First-principles data

Crystal & System & Functional & Remark & BDE at 0 K [eV] \\
\hline
gas-phase dissociation GeMe3(SiH3) → GeMe3 + SiH3 & - & PBE0-D3(BJ)//ωB97X-D3(BJ) & not checked against measurements & 3.08 \\
removal of one hydrogen atom from an isolated BHI molecule to leave BI & - & CCSD(T)//ωB97X-D3(BJ) & not checked against measurements & 2.80 \\
Ti + NH3 dissociation channel of the isolated Ti(NH3) molecule & - & r2SCAN-D4//ωB97X-D3(BJ) & not checked against measurements; a ground state's spin is unsure & 0.96 \\
removal of one hydrogen atom from an isolated SiH2(CO) molecule to leave SiH(CO) & - & B2GP-PLYP-D3(BJ)//ωB97X-D3(BJ) & not checked against measurements & 2.91 \\
gas-phase dissociation ZnMe(OH) → Zn(OH) + CH3 & - & CCSD(T)//ωB97X-D3(BJ) & not checked against measurements & 3.33 \\
gas-phase dissociation InMe2(OPh) → InMe2 + OPh & - & r2SCAN-D4//ωB97X-D3(BJ) & not checked against measurements & 2.71 \\
gas-phase dissociation Rh(MeCp)(CO) → Rh(CO) + MeCp & - & ωB97M-V//ωB97X-D3(BJ) & not checked against measurements; a ground state's spin is unsure & 2.83 \\
removal of one fluorine atom from an isolated AsOF molecule to leave AsO & - & CCSD(T)//ωB97X-D3(BJ) & not checked against measurements & 4.84 \\
the gas-phase dissociation SnF3(OH) → SnF3 + OH & - & PBE0-D3(BJ)//ωB97X-D3(BJ) & not checked against measurements & 3.48 \\
gas-phase dissociation Ir(OMe)2 → Ir(OMe) + OCH3 & - & B2GP-PLYP-D3(BJ)//ωB97X-D3(BJ) & not checked against measurements; a ground state's spin is unsure & 3.72 \\
removal of one oxygen atom from an isolated WO2S molecule to leave WOS & - & r2SCAN-D4//ωB97X-D3(BJ) & not checked against measurements; a ground state's spin is unsure & 6.56 \\
gas-phase dissociation SnMeBr3 → SnMeBr2 + Br & - & PBE0-D3(BJ)//ωB97X-D3(BJ) & not checked against measurements & 3.17 \\
the gas-phase dissociation BMe(OtBu) → B(OtBu) + CH3 & - & B2GP-PLYP-D3(BJ)//ωB97X-D3(BJ) & not checked against measurements & 2.33 \\
removal of one iodine atom from an isolated TeI3 molecule to leave TeI2 & - & r2SCAN-D4//ωB97X-D3(BJ) & not checked against measurements & 0.91 \\
gas-phase dissociation Ta(NtBu)(NH2) → Ta(NtBu) + NH2 & - & PBE0-D3(BJ)//ωB97X-D3(BJ) & not checked against measurements & 4.10 \\
the gas-phase dissociation SOBr2 → SBr2 + O & - & ωB97M-V//ωB97X-D3(BJ) & not checked against measurements & 4.13 \\
reaction RuF(NH2)(g) → RuF(g) + NH2(g) & - & ωB97M-V//ωB97X-D3(BJ) & not checked against measurements & 3.20 \\
the gas-phase dissociation GeCl2I2 → GeClI2 + Cl & - & B2GP-PLYP-D3(BJ)//ωB97X-D3(BJ) & not checked against measurements & 3.55 \\
the gas-phase dissociation GaMe(NMe3) → Ga(NMe3) + CH3 & - & ωB97M-V//ωB97X-D3(BJ) & not checked against measurements & 2.68 \\
reaction SrCl(g) → Sr(g) + Cl(g) & - & CCSD(T)//ωB97X-D3(BJ) & not checked against measurements & 4.16 \\
gas-phase dissociation n-C5H12 → CH3CHCH2CH2CH3 + H & parent molecule: pentane & r2SCAN-D4//ωB97X-D3(BJ) & not checked against measurements & 3.91 \\
gas-phase dissociation SiH2(iBu) → SiH(iBu) + H & - & CCSD(T)//ωB97X-D3(BJ) & not checked against measurements & 2.85 \\
gas-phase dissociation MeCHO → CH3CO + H & parent molecule: acetaldehyde & ωB97M-V//ωB97X-D3(BJ) & not checked against measurements & 3.76 \\
reaction NbF5(AsH3)(g) → NbF5(g) + AsH3(g) & - & PBE0-D3(BJ)//ωB97X-D3(BJ) & not checked against measurements & 0.37 \\